Simulation summary

Formula  Case  Method  Remark  Result
the Si vacancy on Si/W-terminated C11b WSi2(110)  ideal cut  GGA-PBEsol  the same calculation in r2SCAN missed its lab check on pure metals' adatoms; this ideal face wouldn't be stable in equilibrium; may not be converged with the cell's size  activation energy Q for [-110] diffusion, formation plus migration, at exact stoichiometry and 300 °C 2.18 eV; total activation energy of diffusion (E_form + E_mig), direction perpendicular to [-110], stoichiometric crystal at 300 °C 2.18 eV
4H-SiC(0001), with one OH on each top Si atom  reaction O-H* + AlMe3 → O-AlMe2* + CH4 (first ligand exchange), 0.98 nm² supercell  rev-vdW-DF2//r²SCAN+rVV10  not checked against measurements; on the hexagonally stacked one of this polytype's two terraces  adsorption energy E_ads of the reactant (negative = exothermic) -0.68 eV; net energy change from isolated reactants to isolated products -2.26 eV; relative energy of the adsorbed product state before desorption (separated reactants = 0) -2.42 eV; energy change on desorption of the product molecule (adsorbed → gas) 0.15 eV
gaseous In(NH2)3  -  ωB97X-D3(BJ)  -  dipole moment μ 2.59 D
Si(100)-(2×1), with one H on each dimer atom  etch step (*Si)2(*SiH)SiH + H2O(g) + H2O(g) → (*Si)2SiH(OH) + *SiH2 + H2O(g) (H2O breaking the Si-Si dimer bond, with a second H2O as the proton's relay), 1.18 nm² cell  transition-state theory on HSE06-D3(BJ)//r²SCAN+rVV10  r2SCAN+rVV10 missed its lab check on barriers  log10 k (k in s⁻¹) at 25 °C, starting from the adsorbed state -8.9; log10 k (k in s⁻¹) at 250 °C, starting from the adsorbed state -0.6; log10 k (k in s⁻¹) at 600 °C, starting from the adsorbed state 3.7
amorphous Ga-Zn-O with Ga:Zn = 5:1  O atom (bonded to 2 Ga and 2 Zn; 2.96 Å from the defect) at an O vacancy (charge +2; the missing O was bonded to 3 Ga; nearest metals Ga at 2.0 Å, Ga at 2.2 Å, Ga at 2.2 Å, Ga at 3.1 Å and Ga at 3.6 Å)  r²SCAN  such values missed their lab check; a learned potential made the glass; the sign means little, as η is near 1  C_Q(¹⁷O) 3.59 MHz; EFG asymmetry parameter η 0.90
otherwise H-terminated diamond(001)-(2×1) surface  reaction H(g) + NH2* → NH* + H2(g) (abstraction by a radical) at a surface C atom, adjacent C-H group, surface supercell of 1.01 nm²  ωB97M-V//r²SCAN+rVV10  r2SCAN+rVV10 missed its lab check on barriers  ΔE‡ (from the adsorbed state) 0.40 eV; apparent barrier referenced to separated reactants 0.45 eV; reverse activation energy from the adsorbed products 0.67 eV; overall energy barrier including desorption (largest rise from any state to a later one) 0.45 eV
NiF2(110)  reaction Ni* + 2 F* + 2 NH3(g) → Ni vacancy + NiF2(NH3)2(g) at a top Ni atom (originally bonded to 5 F), 1.20 nm² cell  ωB97M-V//r²SCAN+rVV10  not checked against measurements; a structure isn't fully relaxed; another spin state is close in energy  energy change of the overall reaction per etched atom 3.33 eV
Sr/W co-substituted Pca2₁ HfO2 (Sr on 3.12% of cation sites, W on 3.12% of cation sites)  zero stress, single Hf30SrWO64 SQS, single domain, axis 1 ∥ long axis, axis 3 ∥ P (fluorite reference)  r²SCAN  not checked against measurements  elastic stiffness constant C44 91 GPa; elastic stiffness constant C55 83 GPa; elastic stiffness constant C66 126 GPa